Compound, Symmetry, System, Method, Average volume per atom [Å³/atom]
tetragonal KMgN2Sc, P-4m2, uniaxially strained by +2.4% along [001], AM05, 19
monoclinic MoSi6W2, C2/m, -, PET-OMAD-S (machine-learned potential), 13
rhombohedral AlGa3O6, R3, -, PET-OMAD-S (machine-learned potential), 9
Ag2CuGe, P3m1, at 5 GPa, PET-MAD-S 1.6 (machine-learned potential), 15